Calculated properties

compound, space group, case, theory, result
ScBN2, P21/m, -, r²SCAN+rVV10, D(E) averaged from about 0.2 eV below to about 0.2 eV above EF 0.269 states/eV per atom
Pt2NiIrAl6, P3m1, -, vdW-DF2, D(E) averaged from about 0.2 eV below to about 0.2 eV above EF 0.283 states/eV per atom
NiRu4Al5, P3m1, -, r2SCAN, D(E) averaged from about 0.2 eV below to about 0.2 eV above EF 0.598 states/eV per atom
Mo4VN4, I4/m, -, HSE06, D(E) averaged from about 0.2 eV below to about 0.2 eV above EF 0.244 states/eV per atom
Nb2TiMo, P4/mmm, "+1% strain along [001], no Poisson relaxation", LDA, D(E) averaged from about 0.2 eV below to about 0.2 eV above EF 1.385 states/eV per atom; average Fermi velocity 3.822 10⁵ m/s
Ti6RhCu, I4/mmm, -, r2SCAN, D(E) averaged from about 0.2 eV below to about 0.2 eV above EF 0.916 states/eV per atom
TaRh2Al5, I4/mmm, at 6 gigapascals, PBEsol, D(E) averaged from about 0.2 eV below to about 0.2 eV above EF 0.164 states/eV per atom; modulus of rigidity (Hill average) 109.5 GPa; isotropic Young's modulus in the Voigt–Reuss–Hill (VRH) scheme 274.5 GPa; elastic stiffness c11 316.6 GPa; elastic stiffness c12 118.2 GPa; elastic stiffness c13 131.3 GPa
CoPdGeSi3, R3m, lattice parameters set to CoNiGeSi3 values, HSE12+SOC, D(E) averaged from about 0.2 eV below to about 0.2 eV above EF 0.139 states/eV per atom
SrYMg4Co2, Amm2, on the lattice of SrYMg4Pt2, r2SCAN, D(E) averaged from about 0.2 eV below to about 0.2 eV above EF 0.624 states/eV per atom; spin polarization P close to the Fermi level -19.48 %; max. atomic spin moment ms 1.841 Bohr magnetons
SrGa2, P6/mmm, +1.5% uniaxial strain along [1-100], r2SCAN, D(E) averaged from about 0.2 eV below to about 0.2 eV above EF 0.391 states/eV per atom; average Fermi velocity 5.925 10⁵ m/s; strain energy 2.075 meV per atom; stress along the uniaxial loading direction (positive for tension) 1.737 GPa
Mg2Sc6O, Fm-3m, -1.5% biaxial strain in the (110) plane, rev-vdW-DF2, D(E) averaged from about 0.2 eV below to about 0.2 eV above EF 1.067 states/eV per atom
Ti2Si, I4/mcm, lattice parameters set to Ti2Ge values, LDA, D(E) averaged from about 0.2 eV below to about 0.2 eV above EF 0.622 states/eV per atom
BaYCu2Pb2, P-3m1, -, PBEsol, D(E) averaged from about 0.2 eV below to about 0.2 eV above EF 0.458 states/eV per atom
Pt5NiPdSi2, I-4m2, -, PBEsol, D(E) averaged from about 0.2 eV below to about 0.2 eV above EF 0.669 states/eV per atom
CoNiGe2Si2, R3m, "(0001) biaxial strain, ε = +3%", rSCAN, D(E) averaged from about 0.2 eV below to about 0.2 eV above EF 0.216 states/eV per atom
Ca6Pt2Au, P-31m, -, LDA, D(E) averaged from about 0.2 eV below to about 0.2 eV above EF 0.565 states/eV per atom